Calculated properties

At the optB88-vdW//r2SCAN+rVV10 level, the reaction Ru(EtCp)2 → C14H17Ru* + H* (by C-H scission, and then H2O leaves to the gas, taking the surface's OH with it; Ru(EtCp)2 = bis(ethylcyclopentadienyl)ruthenium) on wz-CoO(0001) with 5.7 bridging OH nm⁻², as a model of the native oxide on cobalt (slab cell with a surface area of 1.40 nm²) (remark: not checked against measurements; other bonds change too; this method nearly closes the oxide's gap) shows a reaction energy (from the separated reactants to the adsorbed products) of -0.89 eV, a reaction energy (from the separated reactants to the separated products) of 0.30 eV and a desorption energy of the gaseous product of 1.19 eV.
According to HSE06-D3(BJ)//r2SCAN+rVV10, the reaction N-H* + SiH3Cl → N-SiH3* + HCl on amorphous Si3N4 surface with 4.3 NH2 nm⁻² and 4.3 NH nm⁻² (slab cell with a surface area of 1.16 nm²) (remark: not checked against measurements; its edge-sharing tetrahedra may be unusually reactive; one patch of a glass that a learned potential made; the slab has a lower form) has a reaction energy (from the separated reactants to the separated products) of 0.09 eV.
According to RPBE//rev-vdW-DF2, the reaction RuO(dmpd)* → RuO* + dmpd* on Ru(0001) (dmpd: 2,4-dimethylpentadienyl) (remark: this method puts whole depositions too far uphill) has a reaction energy (each species adsorbed separately) of -0.27 eV.
At the RPBE//rev-vdW-DF2 level, loss of one Br atom from adsorbed SiHBr to the surface, forming SiH* and Br*, on Si-terminated TaSi2(10-12) (remark: not checked against measurements; the surface itself rearranges) shows a reaction energy (each species adsorbed separately) of -0.32 eV.
At the rev-vdW-DF2 level, the reaction TaCp(CO)4* → TaCp(CO)3* + CO* on Al-terminated Al3Ta(110) (remark: this method puts whole depositions too far uphill) shows a reaction energy (each species adsorbed separately) of -1.10 eV.
According to rev-vdW-DF2, the dissociation step *CH2N(CH2)NH2 → *CH2NCH2 + *NH2 on the (111) facet of Cu (remark: not checked against measurements) has a reaction energy (each species adsorbed separately) of -0.77 eV.
At the RPBE//rev-vdW-DF2 level, the reaction Ti(N(CH3)2)(NH)* → Ti(HN(CH3)2)N* on N/Ti-terminated TiN(100) (remark: this method puts whole depositions too far uphill) shows a reaction energy (each species adsorbed separately) of 0.73 eV.
According to r2SCAN+rVV10, the reaction Sn-O + HF → Sn-F + H-O of one molecule with one Sn-O bond in SnO2 with an amorphous structure (for one 2.05 Å Sn–O bond chosen for its low-energy transition state, attacked Sn coordinated by 5 O, leaving O by 3 Sn, Sn–O–Sn angles 106° and 126° to that bond) (remark: this method missed its lab check on reaction energies; a learned potential made the glass; other bonds change too; the search is unsure in glasses with a metal; the molecule falls apart with no barrier; the attacked bond doesn't fully break) has a reaction energy (from the free gas and the empty glass, negative if favourable) of -1.16 eV.
According to rev-vdW-DF2, the reaction Al(acac)* → Al* + acac* on Al-terminated θ-CuAl2(001) (acac: acetylacetonate) (remark: this method puts whole depositions too far uphill; the surface itself rearranges) has a reaction energy (each species adsorbed separately) of -0.39 eV.
According to r2SCAN+rVV10//rev-vdW-DF2, the formation of Mo(acac)* and CH3C(O)CC(CH3)O* from the adsorbed acetylacetonato complex Mo(CH3C(O)CC(CH3)O)(acac) on Mo(110) (acac: acetylacetonate) (remark: this method puts whole depositions too far uphill) has a reaction energy (each species adsorbed separately) of 0.46 eV.
At the rev-vdW-DF2 level, CH2NH2(a) → CH2NH(a) + H(a) on CoSi2(110)-Co/Si (remark: not checked against measurements) shows a reaction energy (each species adsorbed separately) of 0.03 eV.
At the r2SCAN+rVV10//rev-vdW-DF2 level, loss of one H atom from adsorbed CH3CH(CH3)NH to the surface, forming CH3CH(CH3)N* and H*, on Si-terminated NiSi2(111) (remark: not checked against measurements) shows a reaction energy (each species adsorbed separately) of 1.16 eV.
According to rev-vdW-DF2, the dissociation of Al(N(CH3)2)I2* into AlI2* and N(CH3)2* on Al-terminated γ-TiAl(110) (remark: this method puts whole depositions too far uphill) has a reaction energy (each species adsorbed separately) of 0.25 eV.
According to rev-vdW-DF2//r2SCAN+rVV10, the reaction O-H* + MoO2Cl2 → O-MoO2Cl* + HCl at a full inhibitor layer of iodoethane (bound by EtI + H* → C2H5* + HI; 4.5 per nm²) on amorphous Al2O3 with 7.2 OH per nm² (1.11 nm² cell) (remark: not checked against measurements; one patch of a glass that a learned potential made; the separated products may be too high; the slab has a lower form) has a reaction energy (from the separated reactants to the separated products) of -0.30 eV.
At the rev-vdW-DF2//r2SCAN+rVV10 level, the reaction SnH4(g) → SnH3* + H* (dissociative adsorption; SnH3 goes to the Si adatom and H to the Si rest atom) at an adatom and the nearest rest atom (bare Si and bare Si) on clean Si(111)-(2×2) with adatoms (lateral cell area of 1.54 nm²) (remark: not checked against measurements; other bonds change too; the product isn't quite the equation's) shows a reaction energy (from the separated reactants to the product) of -1.15 eV.
According to rev-vdW-DF2, CHNH(ads) → CH(ads) + NH(ads) on PtSi(011) with Si termination, axes b < a < c (remark: not checked against measurements; the surface itself rearranges) has a reaction energy (each species adsorbed separately) of 0.85 eV.
At the optB88-vdW//rev-vdW-DF2 level, the reaction AlH(CH3)* → Al(CH3)* + H* on Al-terminated RuAl(100) (remark: this method puts whole depositions too far uphill) shows a reaction energy (each species adsorbed separately) of 0.69 eV.
According to RPBE//rev-vdW-DF2, the reaction Al(Me-amd)(CH3)2* → Al(Me-amd)(CH3)* + CH3* on Co(0001) (Me-amd: N,N'-dimethylacetamidinate) (remark: this method puts whole depositions too far uphill) has a reaction energy (each species adsorbed separately) of -0.37 eV.
According to HSE06-D3(BJ)//r2SCAN+rVV10, the reaction Hthd → thd* + H* (by O-H scission, opening one of the surface's Si-O bonds; Hthd = 2,2,6,6-tetramethyl-3,5-heptanedione (enol)) on amorphous SiO2 with 4.1 OH per nm² (1.45 nm² cell) (remark: not checked against measurements; one patch of a glass that a learned potential made; the slab has a lower form) has a reaction energy (from the separated reactants to the adsorbed products, with the surface annealed) of -0.63 eV.
According to RPBE//rev-vdW-DF2, the surface step CHCHCHCHCCHC* + O* → CCHCHCHCCHC* + OH* on the (111) face of rhodium (remark: not checked against measurements) has a reaction energy (each species adsorbed separately) of 0.17 eV.
According to optB88-vdW//rev-vdW-DF2, the reaction CN* → C* + N* on Si-terminated C54-TiSi2(111) (remark: not checked against measurements; the surface itself rearranges) has a reaction energy (each species adsorbed separately) of -1.31 eV.
At the optB88-vdW//rev-vdW-DF2 level, the reaction CHC(O)O* + O* → CC(O)O* + OH* on Ir(211) (remark: not checked against measurements) shows a reaction energy (each species adsorbed separately) of -0.14 eV.
According to RPBE//rev-vdW-DF2, the surface reaction HF(ads) → F(ads) + H(ads) on Al/Rh-terminated RhAl(110) (remark: not checked against measurements) has a reaction energy (each species adsorbed separately) of -0.88 eV.
At the optB88-vdW//rev-vdW-DF2 level, Al(CH3CH(CH2)CH3)2F(ad) → Al(CH3CH(CH2)CH3)F(ad) + CH3CH(CH2)CH3(ad) on NiAl(110) (Al/Ni-terminated) (remark: this method puts whole depositions too far uphill) shows a reaction energy (each species adsorbed separately) of 0.33 eV.